{"formula": "Hg3ZrSe2Br6", "sg": "P21/c", "xc": "r2SCAN", "orientationally averaged effective hole mass (harmonic average) [mₑ]": 2.010}
{"formula": "Ga3Se2S", "sg": "P3m1, trigonal", "case": "(0001)-plane biaxial strain: +1.5%, cell clamped out of plane", "xc": "rev-vdW-DF2", "orientationally averaged effective hole mass (harmonic average) [mₑ]": 0.199, "strain energy per atom [meV atom⁻¹]": 3.486, "average of the two in-plane principal stresses (tension taken as positive) [GPa]": 1.687}
{"formula": "C24H16N2", "sg": "P2_1/c, monoclinic", "xc": "r²SCAN+D3(BJ)", "orientationally averaged effective hole mass (harmonic average) [mₑ]": 3.304}
{"formula": "Hf2PtSe4Te2", "sg": "Cm, monoclinic", "xc": "MS-B86bl", "orientationally averaged effective hole mass (harmonic average) [mₑ]": 0.364}
{"formula": "C7H5NO5", "sg": "P-1", "xc": "r²SCAN+D3(BJ)", "orientationally averaged effective hole mass (harmonic average) [mₑ]": 2.976}
{"formula": "Hg3GeO4", "sg": "P1, triclinic", "case": "ε_biax = +0.75% in the (100) plane", "xc": "rev-vdW-DF2", "remark": "doubtful", "orientationally averaged effective hole mass (harmonic average) [mₑ]": 1.150}
{"formula": "Li3NbS2Se2", "sg": "Cmm2, orthorhombic", "case": "ε_biax = -1.6% in the (100) plane", "xc": "PBEsol", "remark": "doubtful", "orientationally averaged effective hole mass (harmonic average) [mₑ]": 1.749}
{"formula": "MgLi2SnS4", "sg": "P-42m, tetragonal", "xc": "r2SCAN", "remark": "doubtful", "orientationally averaged effective hole mass (harmonic average) [mₑ]": 0.794}